DFT results

Within LAK on r2SCAN geometries, an In atom (bonded to 6 O; 3.63 Å from the defect) at interstitial H (charge +1; as a hydroxyl; nearest metals In at 2.6 Å, In at 2.7 Å, Ga at 3.0 Å, Ga at 3.0 Å and Zn at 3.4 Å) in amorphous InGaZnO4 (remark: such values missed their lab check, which had only other elements; a learned potential made the glass) is found to have a quadrupole coupling C_Q of ¹¹⁵In of -119 MHz.